Computed values

Crystal, Case, Method, Remark, Reaction energy of the ligand's uptake [eV]
F-covered bixbyite In₂O₃(111) with 3.4 F atoms per nm², "reaction In(CH3)* + F* + CH4(g) → In(CH3)2* + HF(g) at a top In atom (originally bonded to 3 O and 3 F), 1.78 nm² cell", RPBE//r2SCAN+rVV10, not checked against measurements; a state may be metastable, 2.08
bare m-HfO₂(1̄11) surface, "reaction Hf(tfac)2* + Htfac(g) → Hf(tfac)3* + H* (on O) (tfac = trifluoroacetylacetonate) at a top Hf atom (originally bonded to 6 O), 1.31 nm² cell", ωB97M-V//r2SCAN+rVV10, not checked against measurements; a state may be metastable; crowded by its periodic images; the last uptake includes an O atom's return to its site, -0.33